DFT results

compound, symmetry, case, theory, remark, elastic-constant Debye temperature TD [K], experiment
manganese selenide (MnSe), I4̄m2, -, PBE+U, -, 203.2, "MnSe (cubic, Fm-3m): Debye temperature 360 K"
Ta2VO6, Cmmm, -, PET-OMat-S (machine-learned potential), -, 475.2, -
Ba₃S₂Se, P6̄m2, -, SCAN, -, 227.1, -
scandium lutetium aluminum oxide (Sc₂LuAlO₆), P6̄m2, -, PBEsol, -, 511.3, -
strontium zirconium oxide (SrZrO₃), P4/mbm, -, rigid-ion Morse (force field), -, 588.5, -
B₂NP, P3m1, -, LDA, -, 1264, -
niobium titanium nitride (NbTiN₂), P4/mmm, -, PBEsol, -, 765.6, -
WC-type TaC, -, -, PBEsol, -, 476.7, "TaC (Fm-3m): Debye temperature 616 K (calorimetric, per gram-atom basis, average or preferred value, low-temperature heat capacity)"
Ti₂N₂O, Cmc2₁, -, PBEsol, -, 415.3, -
Cd₆S₅Se, P4̄m2, -, PBEsol, -, 211.9, -
6H-SiC, P6₃mc, initialized in the P63mc phase, MEAM (force field), -, 983.0, "Debye temperature 1200 K (6H, 300 K)"
indium gallium phosphide (InGa₂P₃), P3m1, -, LDA, -, 382.1, -
VMoC2, P4/mmm, -, PBE, -, 799.6, -
tantalum nitride (TaN), P6₃mc, -, PET-OMat-S (machine-learned potential), -, 131.8, -
zirconium niobium carbide (ZrNbC₂), P4/mmm, -, vdW-DF, -, 724.2, -
Ru₂PtNi intermetallic, P4/mmm, -, PBEsol, -, 439.6, -
ZrWMnOs intermetallic, I4̄m2, -, PET-OMat-S (machine-learned potential), -, 292.2, -
α-Fe, -, -, revPBE, -, 441.6, "Debye temperature 470 K (α, bulk)"
L10 PdPt, P4/mmm, -, PBEsol, -, 279.5, -
InGaAsSb, Pmm2, -, LDA, -, 250.6, -
ordered Sn₀.₂₅Ge₀.₇₅, P4̄m2, -, LDA, -, 311.8, -
cubic WO₃, -, -, PBE, -, 590.4, "WO3 (phase not stated): Debye temperature 380 K (1 to 55 K, calorimetric, heat capacity)"
scandium gallium aluminum selenide (ScGa₂AlSe₆), R3, -, PBEsol, -, 237.2, -
Ag₅CuSn₂ intermetallic, Pmm2, -, PBEsol, -, 215.2, -
Ga2PAs, P3m1, -, PBEsol, -, 377.7, -
BaMnPBi, I4/mmm, -, PBE, -, 226.9, -
manganese telluride (MnTe), Fm3̄m, -, PBE, -, 241.9, "MnTe (hexagonal, P63/mmc): Debye temperature 160 K"
cadmium mercury sulfide (CdHg₂S₃), Imm2, -, RPBE, -, 189.4, -
WCo₃ intermetallic, Pm3̄m, -, PBEsol, -, 527.8, -
TiSiO₄, I4̄, -, optB88-vdW, doubtful: it relaxed to a cell whose proportions differ from the given one's by over 8%, 266.6, -
ScH₂F, P4/mmm, -, PBE, -, 518.3, -
HInO2, Pmn21, -, PBE, -, 483.3, -